Calculated properties

Task: estimate the SCAN result for Ga2InAl5Sb4As4 (P1, triclinic) (remark: doubtful: it includes the strain energy of another functional's geometry).
Answer: energy of mixing from Al5Ga3Sb4As4 and Al5In3Sb4As4 in the Cm structure 5.379 meV/atom